## PtNiGe2 [P21/m], -1.5% (001) biaxial strain
MACE-MPA-0 (machine-learned potential) results
E_strain: 3.404 meV per atom
mean biaxial stress (tension positive): -2.263 GPa